Calculated properties

1. L12 FeNi<sub>3</sub> (space group #221), +1.5% uniaxial strain along [111], other dimensions held: PBEsol mean distance to the nearest neighbour 2.466 Å, shortest distance from Ni to its first shell of neighbours 2.466 Å, longest distance from Ni to its first shell of neighbours 2.491 Å
2. Ca<sub>2</sub>HfGeO<sub>6</sub> (space group #123), on the lattice of Ca2TiGeO6: PBEsol mean distance to the nearest neighbour 2.000 Å, mean distance from the Hf site to its 6 nearest neighbours 1.936 Å
3. Hf<sub>4</sub>Zr<sub>3</sub>N<sub>7</sub> (space group #166), +4.5% shear strain between [0001] and [1-100]: r2SCAN mean distance to the nearest neighbour 2.228 Å, shortest distance from Hf to its first shell of neighbours 2.200 Å, longest distance from Hf to its first shell of neighbours 2.328 Å
4. PbSi<sub>3</sub>C<sub>2</sub>Ge<sub>2</sub> (space group #156), on the lattice of HfSi3C2Ge2: PBEsol mean distance to the nearest neighbour 2.093 Å, mean distance from the Pb site to its 10 nearest neighbours 3.055 Å
5. K<sub>2</sub>BiNbO<sub>6</sub> (space group #25), on the lattice of K2TaNbO6: r2SCAN mean distance to the nearest neighbour 2.117 Å, mean distance from the Bi site to its 6 nearest neighbours 2.024 Å
6. Mn2ZrTiO6 (space group R3), +3.6% biaxial strain in the (0001) plane, other dimensions held: PBEsol (remark: not the ground state) mean distance to the nearest neighbour 2.017 Å, shortest distance from Ti to its first shell of neighbours 1.914 Å, longest distance from Ti to its first shell of neighbours 2.122 Å
7. ScAlN2 (space group P4/mmm), +2% biaxial strain in the (001) plane, other dimensions held: PBE mean distance to the nearest neighbour 2.176 Å, shortest distance from Sc to its first shell of neighbours 2.176 Å, longest distance from Sc to its first shell of neighbours 2.209 Å
8. Pd<sub>2</sub>In<sub>2</sub>Bi (space group #156), on the lattice of Ni2In2Bi: PBE mean distance to the nearest neighbour 2.731 Å, mean distance from the Pd site to its first shell of neighbours 2.827 Å